DFT results

compound; space group; case; theory; remark; result; experiment
strontium iron titanium oxide Sr2FeTiO6; #123; -; r2SCANh; the magnetic order is undecided; net moment 0.40 μB/atom; -
Ga2GeS12Sc4Zn; #4; -; r2SCAN; -; net moment 0.00 μB/atom; -
BaSb2Te4; R-3m; -; r2SCAN+rVV10; -; volume 35.8 Å³/atom; -
Mn-Rh-Al compound MnRh5Al2; #123; -; r2SCAN; -; "largest atomic moment 3.94 μB; magnetisation 0.00 T; size of the spin polarisation at Fermi level 0.00 %; lead of parallel spins over the best other order -13 meV per magnetic atom"; -
As24Ge16MnP8Zn15; #1; -; HSEsol; the magnetic order is undecided; net moment 0.08 μB/atom; -
MoN4Si2; #160; N-site C (CN); a hydrogen-like model (on r2SCAN+rVV10's band mass); a hydrogen-like estimate; "dopant acceptor level above the valence-band top 0.23 eV; defect's deepest level, from the nearer band edge 0.23 eV"; -
ClMoS7Se8Si7; #1; -; a learned potential, on a structure that the potential relaxed and DFT didn't; -; "volume by a learned potential, on a structure that it relaxed and DFT didn't 24.55 Å³ per atom; formation energy by a learned potential, on a structure that it relaxed and DFT didn't -0.575 eV per atom; energy above rivals by a learned potential, on a structure that it relaxed and DFT didn't 141 meV per atom"; -
Nb-Ir-Au compound NbIr3Au2; #164; -; r2SCAN; -; energy of formation -0.33 eV/atom; -
lithium strontium copper nitride Li2SrCu2N2; #127; -; a learned potential, on slabs that it relaxed and DFT didn't; -; "mean surface energy of the equilibrium shape, from slabs that a learned potential relaxed and DFT didn't 0.94 J/m²; share of the equilibrium shape on its main form of face, from slabs that a learned potential relaxed and DFT didn't 62 %; flatness of the equilibrium shape, from slabs that a learned potential relaxed and DFT didn't 1; elongation of the equilibrium shape, from slabs that a learned potential relaxed and DFT didn't 1.44; sphericity of the equilibrium shape, from slabs that a learned potential relaxed and DFT didn't 0.90"; -
magnesium zinc oxide Mg5Zn2O7; #12; -; r2SCAN; -; net moment 0.00 μB/atom; -
lithium zirconium oxide LiZr2O3; #193; (11-21) surface; r2SCAN; may be polar; surface energy 1.69 J/m2; -
La4Cu3RhO12; P21/c; -; r2SCAN; -; "largest atomic moment 0.76 μB; magnetisation 0.00 T"; -
luzonite-type In0.75Ga0.25As; #215; -; r2SCAN+rVV10; -; "density 5.56 g/cm³; energy above competing phases 15 meV/atom; cohesive energy 3.27 eV/atom"; -
Ga2MgS3Se; #62; -; HSE06+D3; -; volume 21.6 Å³/atom; -
Be3N10Si5Zn2; #82; -; r2SCAN; -; volume 9.1 Å³/atom; -
zirconium titanium nitride ZrTi2N3; #70; -; r2SCAN; -; "shear modulus 172 GPa; Young's modulus 425 GPa"; -
Zr6GeN2Te; Pmmn; -; PBEsol; -; calculated band gap 0.00 eV; -
Lu-Cu-Al compound Lu2CuAl; #123; (110) surface; PBEsol; -; work function 3.68 eV; -
thallium uranium chloride Tl2UCl5; #62; -; r2SCAN+rVV10; -; volume 27.9 Å³/atom; -
lanthanum nickel fluoride LaNiF6; #2; -; r2SCAN+U; -; "shear modulus 37 GPa; Young's modulus 97 GPa"; -
yttrium zinc antimonide Y5ZnSb3; #193; -; r2SCAN+rVV10; -; energy of formation -0.99 eV/atom; -
Li-Ca-Co-Al compound Li7CaCo10Al12; #38; -; r2SCAN; the magnetic order is undecided; "largest atomic moment 0.82 μB; magnetisation 0.00 T; size of the spin polarisation at Fermi level 0.00 %"; -
potassium aluminum fluoride K2AlF5; #123; -; DD-RSH-CAM; -; calculated band gap 13.66 eV; -
Y2Th3Pa2Ge2Si11; Pm; -; r2SCAN; -; "density 7.34 g/cm³; cohesive energy 5.51 eV/atom; states at Fermi level 0.549 per eV per atom"; -
tantalum vanadium carbide Ta4VC5; #87; -; r2SCAN; -; bulk modulus 314 GPa; -
CaGaAlGe; P-3m1; -; r2SCAN; -; energy of formation -0.51 eV/atom; -
yttrium zirconium nitride YZr11N16; #6; (20-1) surface; r2SCAN; -; surface energy 1.72 J/m2; -
sodium lanthanum antimonide Na6LaSb3; #166; -; r2SCAN; -; "density 3.92 g/cm³; energy above competing phases 41 meV/atom; cohesive energy 2.53 eV/atom"; -
Zn2SiO4; I-42d; -; HSE06; -; calculated least direct gap 4.80 eV; Zn2SiO4 (willemite, R-3): band gap 5.4 eV
silver iodide AgI; #129; (001) surface, another cut; r2SCAN+rVV10; -; surface energy 0.17 J/m2; -
As6CaO24Th4; #1; -; r2SCAN; -; net moment 0.00 μB/atom; -
Ba4AgCu3S4F4; P-42m; -; HSE06; -; net moment 0.00 μB/atom; -